| Formula | Space group | Method | Remark | E$_{mix}$ (ref. AgAlSe$_{2}$ and NaAlSe$_{2}$, both I$\bar{4}$2d) [meV per atom] |
|---|---|---|---|---|
| NaAgAl$_{2}$Se$_{4}$ | I$\bar{4}$ | DFT-LDA | doubtful: it includes the strain energy of another functional's geometry | 17.45 |